First-principles data

When ordered In0.5Ga0.25Al0.25As [Pmm2] is calculated with r2SCAN meta-GGA, the average volume per atom is 25.5 Å^3/atom.